## Sc5ZnIn3 (#193)
r²SCAN results
CIE L*: 74
a* (CIELAB colour): 3
b*: 9
C*_ab: 9

## CaAg4Au (#216)
r²SCAN results
mean Bader charge on calcium atoms: 1.44 e
mean Bader charge on silver atoms: -0.19 e
mean Bader charge on gold atoms: -0.67 e

## K3CuS2 (#167)
r2SCAN + spin-orbit coupling results
spin-splitting energy ΔE (VB): 0.00 meV
valence-band linear Rashba/Dresselhaus spin-splitting coefficient: 0.00 eV Å
CB spin splitting: 0.00 meV
conduction-band spin-splitting coefficient α: 0.00 eV Å

## TaVF6 (#166)
r2SCAN+U results
effective mass of holes in the a–b plane: 9.4 m_0

## Ca2ScPt4Ga3 (P-4m2)
r²SCAN results
shortest Pt–Ga distance: 2.50 angstrom
shortest Sc–Pt distance: 2.65 angstrom
shortest Ca–Ga distance: 3.16 angstrom

## Nb3Sb3O13 (Cm)
r2SCAN shifted to the HSE06 gap results
long-wavelength index of refraction: 2.10
electronic part of the relative permittivity (ε_el): 4.40
RI at 589 nm: 2.18
birefringence in the long-wavelength limit: 0.146
Δn(589 nm): 0.177
ν_d: 19

## La2Sn5Ge (#107)
r²SCAN results
elastic tensor component C11: 88.1 GPa
elastic tensor component C12: 28.6 GPa
elastic tensor component C13: 39.0 GPa
elastic tensor component C33: 74.6 GPa
elastic tensor component C44: 35.0 GPa
elastic tensor component C66: 18.3 GPa

## KNdP4O12 (C2/c)
r²SCAN results
shortest P–O distance: 1.48 angstrom
shortest Nd–O distance: 2.43 angstrom
shortest K–O distance: 2.76 angstrom

## Co4BP3 (#6)
r²SCAN results
DOS at the Fermi level: 0.18 per eV per atom

## K2NiF4-type Rb2MgF4 (#139)
r²SCAN results
EFG tensor eigenvalue V_zz for Rb: 0.25 ×10²¹ V/m²
EFG asymmetry (Rb): 0.00
absolute value of the nuclear quadrupole coupling constant of rubidium: 0.814 MHz
highest NQR transition frequency for Rb: 0.407 MHz
EFG tensor eigenvalue V_zz for Mg: -0.78 ×10²¹ V/m²
EFG asymmetry (Mg): 0.00

## Cu2HfTe3 (#11)
r2SCAN+rVV10 results
Cu 3d electron count per atom (filled states): 9.7
Cu 3d-band center vs. VBM (occupied states): -3.47 eV
Hf 5d electron count per atom (filled states): 3.0
Te 5s electron count per atom (filled states): 1.8
Te 5s-band center vs. VBM (occupied states): -11.79 eV
Te 5p electron count per atom (filled states): 4.4

## SrCa4Au5 (#123)
r²SCAN results
real part of the dielectric constant at a wavelength of 633 nm: -4.2
imaginary permittivity ε″ at 633 nm: 4.0

## ZrVCo (#38)
r²SCAN results
V/N: 15 A^3/atom

## Cr2RhIr5 (Amm2)
r²SCAN results
Cr 3d partial density of states at the Fermi level per eV per Cr atom: 0.97
Rh 4d partial density of states at the Fermi level per eV per Rh atom: 0.66
Ir 5d partial density of states at the Fermi level per eV per Ir atom: 0.59

## LaAg10Zn2 (#69)
r²SCAN results
La 5d electron count per atom (filled states): 2.3
centre of gravity of the occupied La 5d states with respect to the Fermi energy: -2.44 eV
La 4f electron count per atom (filled states): 0.2
centre of gravity of the occupied La 4f states with respect to the Fermi energy: -2.10 eV
Ag 4d electron count per atom (filled states): 9.9
centre of gravity of the occupied Ag 4d states with respect to the Fermi energy: -4.95 eV

## Mn2Fe3V(PO4)6 (#146)
r2SCAN+U results
E_above_hull: 18 meV/atom
ρ: 3.38 g/cm³